| formula | space group | theory | result |
|---|---|---|---|
| TcCu2Br6 | R-3, rhombohedral | r²SCAN+rVV10 | layer exfoliation energy 17.6 meV/Å²; exfoliation energy E_exf 72 meV/atom; monolayer ionization energy 5.96 eV; monolayer EA 5.21 eV |
| PtSrBa2 | Cmmm, orthorhombic | r²SCAN+rVV10 | layer exfoliation energy 29.3 meV/Å²; exfoliation energy E_exf 201 meV/atom; exfoliation energy from a more stable stacking 35.6 meV/Å²; single-layer electronic density of states at the Fermi energy 1.06 per eV per atom; Φ_monolayer 2.23 eV |
| PaS2I | Pmmn, orthorhombic | r²SCAN+rVV10 | layer exfoliation energy 18.7 meV/Å²; exfoliation energy E_exf 65 meV/atom; monolayer ionization energy 6.79 eV |
| GdI2Br | C2/m | r²SCAN+rVV10 | layer exfoliation energy 9.7 meV/Å²; exfoliation energy E_exf 58 meV/atom; exfoliation energy from a more stable stacking 10.3 meV/Å²; monolayer ionization energy 6.99 eV |
| ThSe2Cl2 | C2/m | r²SCAN+rVV10 | layer exfoliation energy 13.7 meV/Å²; exfoliation energy E_exf 64 meV/atom; monolayer ionization energy 6.24 eV |
| Ga2Te3 | C2/m | r²SCAN+rVV10 | layer exfoliation energy 15.0 meV/Å²; exfoliation energy E_exf 66 meV/atom; monolayer ionization energy 4.79 eV |
| TaCrTe4 | C2/m, monoclinic | r²SCAN+rVV10 | layer exfoliation energy 20.8 meV/Å²; exfoliation energy E_exf 85 meV/atom; single-layer electronic density of states at the Fermi energy 0.10 per eV per atom; energy overlap between the valence and conduction bands of a single layer 0.25 eV; Φ_monolayer 4.79 eV |
| TiH2P2O8 | P21/c, monoclinic | r²SCAN+rVV10 | layer exfoliation energy 37.4 meV/Å²; exfoliation energy E_exf 47 meV/atom; rigid-layer exfoliation energy 49.1 meV/Å²; monolayer ionization energy 6.97 eV |
| Nb3SI3Cl4 | P3m1, trigonal | r²SCAN+rVV10 | layer exfoliation energy 15.5 meV/Å²; exfoliation energy E_exf 64 meV/atom; ΔV_vac across the monolayer 0.15 eV |
| CaZn2B2O6 | P-3, trigonal | r²SCAN+rVV10 | layer exfoliation energy 24.2 meV/Å²; exfoliation energy E_exf 49 meV/atom; exfoliation energy from a more stable stacking 48.5 meV/Å²; monolayer ionization energy 6.39 eV |
| RbC4O3SF9 | P21/c, monoclinic | r²SCAN+rVV10 | layer exfoliation energy 10.9 meV/Å²; exfoliation energy E_exf 9 meV/atom; monolayer ionization energy 7.46 eV; monolayer EA 1.14 eV |
| YAsO3 | R-3, rhombohedral | r²SCAN+rVV10 | layer exfoliation energy 18.3 meV/Å²; exfoliation energy E_exf 57 meV/atom; monolayer ionization energy 6.36 eV; monolayer EA 1.22 eV |
| Sn2Se3 | R-3m | r²SCAN+rVV10 | layer exfoliation energy 19.9 meV/Å²; exfoliation energy E_exf 55 meV/atom; exfoliation energy from a more stable stacking 20.6 meV/Å²; single-layer electronic density of states at the Fermi energy 0.33 per eV per atom; Φ_monolayer 5.08 eV |
| NbTa2S6 | C2/m, monoclinic | r²SCAN+rVV10 | layer exfoliation energy 21.9 meV/Å²; exfoliation energy E_exf 72 meV/atom; exfoliation energy from a more stable stacking 23.8 meV/Å²; single-layer electronic density of states at the Fermi energy 0.38 per eV per atom; Φ_monolayer 5.46 eV |
| ordered ScBr0.5Cl1.5 | C2/m, monoclinic | r²SCAN+rVV10 | layer exfoliation energy 12.8 meV/Å²; exfoliation energy E_exf 48 meV/atom; monolayer ionization energy 4.21 eV; monolayer EA 3.83 eV |
| Pb2RaI6 | C2/m, monoclinic | r²SCAN+rVV10 | layer exfoliation energy 9.6 meV/Å²; exfoliation energy E_exf 65 meV/atom; exfoliation energy from a more stable stacking 10.1 meV/Å² |